Calculated properties

[r2SCAN+rVV10] Ba1 Ge4 P4 Sr1 in P2/m: formation energy referenced to the R3̄m phases of SrGe₂P₂ and BaGe₂P₂ = 3.398 meV/atom
[HSE06] In1 La2 Te1 in Cmcm: average volume per atom = 34 A^3/atom
[PBEsol] Bi3 O2 Sb1 Se4 in Cm: average volume per atom = 24 A^3/atom
[PET-OMat-S (machine-learned potential)] C2 Cr2 Sr1 in I4/mmm: average volume per atom = 14 A^3/atom
[optB86b-vdW] O8 Ta2 Ti1 V1 in Imm2: net magnetic moment μ = 0.3 μB/atom
[PBEsol+DMFT] Ni3 Pt1 in R3̄m, [11̄00]–[0001] shear strain: +3%: highest long-lived on-site d-electron moment in the paramagnetic (PM) phase = 0.432 μB, largest instantaneous d-electron local moment = 1.057 μB, effective mass enhancement = 2.552
[r2SCAN+D3(BJ)-ATM+SOC] Cl5 Rb2 Sc1 in P4/mmm (remark: doubtful): effective mass of electrons = 2.58 m_0
[PET-MAD-S 1.6 (machine-learned potential)] Bi1 Zr2 in I4/mmm: average volume per atom = 24 A^3/atom